According to r²SCAN+rVV10, an O atom (bonded to H and S; donating an H bond to O) of intact adsorbed MeSO3H on dried amorphous SiO2, with strained, exposed Si and 1.4 free OH per nm² (coverage 0.69 per nm²) (remark: one small patch, and a learned potential made the glass; the surface is metastable, as it has a lower form; at best metastable, as a reacted form is lower) has a bond length O-H of 1.00 Å, a bond length O-S of 1.55 Å, a hydrogen-bond length from H to its acceptor (donated to O) of 1.70 Å and a height above the adsorbate-free surface's top heavy atom of 0.5 Å.